Computed values

tetragonal Au2Cu2Sn intermetallic (space group I4mm, no. 107), V_Cu[0] (9-fold site), 25-atom cell by r²SCAN => mean outward shift of the defect site's first shell of neighbours -0.044 Å, largest shift of a host atom 0.093 Å
(001) monoclinic strontium zirconium oxide SrZrO3 surface (space group C2/c, no. 15), 11.1 Å film by rSCAN (remark: doubtful: it includes the strain energy of another functional's geometry) => surface energy 1.05 J/m2
Zn8SeTe7 (space group P3m1), neutral H interstitial, 48-atom cell by r²SCAN (remark: doubtful: the moment doesn't fit the electron count, so bands are partly filled on this k-mesh) => net spin moment of the cell 0.646 μB, largest spin moment on one atom 0.184 μB
tetragonal YPd5Al2 intermetallic (space group I4/mmm, no. 139) by r²SCAN => volume 15.7 Å³/atom